Computed values

| formula | symmetry | case | method | remark | VBM depth below vacuum [eV] |
|---|---|---|---|---|---|
| Ca2LaTaO6 | C2/m | (010) surface, 5.9 Å film | HSE06 | - | 6.0 |
| Cd2 O1 Se1(1 1 0) surface | I4̄2d | 5.9 Å film | LDA | - | 5.7 |
| orthorhombic BeSiN2 | Pna21 | (100) surface, 12.4 Å film | HSE06 | - | 6.5 |
| lead cadmium sulfide (Pb₃CdS₄) | Imm2 | (1 0 0) facet, 10.1 Å film | HSE12+SOC | - | 5.5 |
| Ga5 In3 S4 Se4 | Pm | atomically thin sheet, 2 layers | PBEsol+D3 | doubtful | 5.5 |
| ScInSe2 | R3m | (11-20) surface, 3.8 Å film | HISS+SOC | - | 6.1 |
| Al1 Ga3 P2 Sb2(112̄0) surface | R3m | 6.1 Å film | r²SCAN | - | 5.2 |
| tungsten molybdenum telluride (WMoTe₄) | Cmm2 | atomically thin sheet, 3 layers | rVV10 | - | 4.9 |
| Al1 Sb1 Te3(1 0 0) surface | P1̄ | 8.1 Å film | revTPSS | - | 5.3 |
| Ge1 Si1 Sn2(1 1 0) surface | I4̄2d | 4.3 Å film, hydrogen-capped | MS1 | - | 5.1 |
| cerium sulfide (CeS₂) | P4/nmm | (1 0 0) facet, 4.0 Å film | HSE06 | doubtful: this k-mesh is coarse for a metal | 7.4 |
| magnesium cadmium zinc selenide (MgCdZnSe₃) | P3m1 | (112̄0) facet, 4.2 Å film | r²SCAN | - | 6.2 |
| S1 Se3 Sn2 | R3̄m | atomically thin sheet, 1 layer | HSEsol | doubtful: this k-mesh is coarse for a metal | 6.7 |
| Pt1 S1 Se1 | Cm | atomically thin sheet, 2 layers | rVV10 | doubtful | 5.3 |
| SnPtO4 | Cmmm | (010) surface, 13.2 Å film | HISS+SOC | - | 7.8 |
| F1 H1 K2(101̄0) surface | R3̄m | 6.7 Å film | HISS | - | 3.7 |
| Ag2SnS2Te | Cmc21 | (100) surface, 12.3 Å film | HISS | - | 6.3 |
| Ga1 In4 P4 Sb1(1 0 0) surface | Imm2 | 6.3 Å film | r²SCAN | - | 4.7 |
| sodium aluminum selenide (NaAlSe₂) | C2/c | (0 1 0) facet, 8.8 Å film | HSE06 | - | 6.6 |
| beryllium mercury zinc sulfide (BeHgZnS₃) | Imm2 | (1 0 0) facet, 7.4 Å film | PBEsol | - | 5.5 |
| tin sulfide (Sn₂S₃) | - | neutral tin vacancy (6-fold site) in a sheet, 30-atom cell | HISS | doubtful | 6.7 |
| rubidium mercury oxide (Rb₂HgO₂) | I4/mmm | (1 1 0) facet, 8.7 Å film | LDA | - | 4.2 |
| LiCrBr4 | P2/m | sheet, 2 layers | rVV10 | - | 6.3 |
| cesium calcium fluoride (Cs₂CaF₄) | I4/mmm | (0 0 1) facet, 7.4 Å film | r²SCAN+SOC | - | 6.3 |